Computed values

According to r²SCAN+rVV10, a Sn atom (in C6H18N3Sn; bonded to 3 N, and to O of the surface) of the adsorbed product of the step O-H* + Sn(NMe2)4 → O-Sn(NMe2)3* + HNMe2 on Ge(100)(2×1) with 0.5 ML OH and 0.5 ML H paired on each dimer, with OH confined to one side of the row (surface coverage 0.78 nm⁻²) (remark: the product may have lower forms) has a smallest bond length d(Sn–N) of 2.00 Å, a longest Sn-N bond distance of 2.07 Å, a Sn–O(surf) bond length of 1.96 Å and a height along the surface normal, measured from the adsorbate-free slab's topmost heavy atom of 1.7 Å.